Crystal & Symmetry & Case & Functional & Remark & Result \\
\hline
Ag2SnGeSi2P6 & P1 & P1-ordered, unlike-pair fraction 50% & PET-MAD-S 1.6 (machine-learned potential) & - & configurational energy relative to the ordered P1 structure containing 71% unlike pairs -1.945 meV per atom \\
In2Si2O7 & P2_1/m & - & r²SCAN & - & theoretical band-gap energy 3.03 eV \\
Ta4AuC2As & P-6m2 & - & MS-PBEl & - & density of electronic states g(E) within roughly 0.2 eV on either side of the Fermi level 0.343 states/eV per atom \\
Ta2W3Mo2 & R-3m & biaxially strained by -1% in the (0001) plane & r²SCAN & - & a-axis length 4.462 Å; c-axis length 19.70 Å; density 16.22 g cm⁻³; average nearest-neighbor distance ⟨dNN⟩ 2.726 Å; d_min(Ta–first shell) 2.727 Å; longest Ta–neighbour distance in the first coordination sphere 3.185 Å \\
Ti2WAl & P4/mmm & - & PBEsol & - & bulk modulus B0 153 GPa \\
MnGe4S5 & I4 & magnetic moments reversed on every other (101) plane & r²SCAN & - & theoretical band-gap energy 0.62 eV \\
AgIn2F7 & R-3m & -2.25% [0001] uniaxial strain, lateral dimensions fixed & PBEsol & - & strain energy 3.237 meV per atom; applied uniaxial stress (σ > 0 for tension) -3.398 GPa \\
Li2CdSiSe2Te2 & Fmm2 & - & r²SCAN & - & bulk modulus B0 33 GPa \\
C10H8N2S2 & P2_1/c & under an applied pressure of 6 GPa & HSE06+D3 & - & longest S–neighbour distance in the first coordination sphere 1.728 Å; volumetric change -21.86 % \\
Sc2Ir4SnGe & P4/nmm & - & PBEsol & doubtful & density of electronic states g(E) within roughly 0.4 eV on either side of the Fermi level 0.197 states/eV per atom \\
Fe6Si & R-3m & under an applied pressure of 2.5 GPa & LDA & - & density of electronic states g(E) within roughly 0.2 eV on either side of the Fermi level 0.887 states/eV per atom; DOS spin polarization near EF 45.57 %; maximum local spin moment 2.274 Bohr magnetons \\
Pd2AuTl & Fm-3m & - & PBEsol & - & density of electronic states g(E) within roughly 0.4 eV on either side of the Fermi level 0.408 states/eV per atom \\